DFT results

PBEsol gives a Sc2NO(0 0 1) slab (C2/c) (11.1 Å film) (remark: doubtful: the cell isn't fully relaxed) a surface energy γ of 1.38 J/m2.
PBEsol predicts that the (0001) surface of GaAlP2 (R-3m) (12.9 Å film) has a surface energy γ of 1.52 J/m2.